Calculated properties

[r²SCAN+rVV10] non-crystalline HfO2 with 6.7 surface OH groups per square nanometer, inhibitor layer of bis(dimethylamino)dimethylsilane (bound by SiMe2(NMe2)2 + H* → SiC4H12N* + C2H7N), 1.19 nm² cell, 0.8 molecules per nm² (remark: one patch of a glass that a learned potential made; sensitive to the site): θ_vdW = 0.31, diameter of the largest opening between the molecules = 8.4 angstrom, mean vertical distance from the surface to the molecules' topmost atoms = 4.5 angstrom
[LAK on r²SCAN geometries] amorphous indium gallium oxide with an atomic In:Ga ratio of 1:2, Ga atom (bonded to 5 O; 3.69 Å from the defect) at an O vacancy holding one H (charge +1; as H on metal; the missing O was bonded to 1 In and 2 Ga; nearest metals Ga at 1.9 Å, Ga at 2.0 Å, In at 2.3 Å, In at 3.3 Å and Ga at 3.5 Å) (remark: such values missed their lab check; a learned potential made the glass): ⁷¹Ga quadrupolar coupling constant C_Q = 21.2 MHz
[ωB97X-D3(BJ)] gas-phase oxidative addition Rh(C2H4)Cp + Si2H6 → Rh(C2H4)(SiH3)2Cp: Si–Si distance of the broken bond in the product = 2.91 angstrom, product-state Si–Si bond order from Mayer analysis (bond broken in the reaction) = 0.18, new Rh–Si bond length in the product = 2.31 angstrom, Mayer bond order of the new Rh-Si bond in the product = 0.81, Hirshfeld charge on Rh in the product = 0.27 e
[HSE06 on r²SCAN geometries] amorphous gallium zinc oxide with an atomic Ga:Zn ratio of 2:1, O atom (bonded to 3 Ga and 1 Zn; to 3 Ga without the defect; 2.45 Å from the defect) at interstitial H (charge -1; as H on metal; nearest metals Ga at 1.7 Å, Ga at 1.8 Å, Ga at 3.2 Å, Ga at 3.3 Å and Ga at 3.6 Å) (remark: such values missed their lab check; a learned potential made the glass; usually not the lowest form at this charge; includes a lasting rearrangement of the glass): ¹⁷O QCC (C_Q) = -2.59 MHz
[LAK on r²SCAN geometries] amorphous Ga-Zn oxide (Ga:Zn = 5:1), O atom (bonded to 2 Ga and 1 Zn; 3.67 Å from the defect) at an O vacancy (charge +2; the missing O was bonded to 4 Ga; nearest metals Ga at 1.9 Å, Ga at 2.1 Å, Ga at 2.2 Å, Ga at 2.4 Å and Ga at 3.6 Å) (remark: such values missed their lab check; a learned potential made the glass): ¹⁷O QCC (C_Q) = 5.30 MHz
[DFT (PBEsol)] Mg,O-codoped wurtzite AlN with 4.17% of the cation sites occupied by Mg and 4.17% of the anion sites by O, stress-free, one quasi-random Al46Mg2N46O2 cell, uniform polarization reversal through the layered hexagonal structure (remark: not checked against measurements): polarization switching barrier = 171.4 meV per formula unit, energy difference between the reversed and initial states at fixed dopant positions = -0.1 meV per formula unit
[rev-vdW-DF2] *SiH3F → *SiH3 + *F on Mo5Si3(110) (Si-terminated) (remark: this method missed its lab check; it probably has a faster way to split): reaction barrier measured from the adsorbed reactant = 1.23 eV, apparent activation barrier, referenced to the gas-phase reactant = -0.02 eV
[PBEsol + Kubo-Greenwood] Ti5Si3 (space group P63/mcm), antisite disorder, long-range order parameter 0.76, where 1 is ordered and 0 random, atoms at rest, averaged over directions (remark: not checked against measurements; may be somewhat high, as the method gives the perfect crystal a resistivity too; the host has few or slow carriers, so it may be off severalfold): residual resistivity ρ_0 = 193 μΩ-cm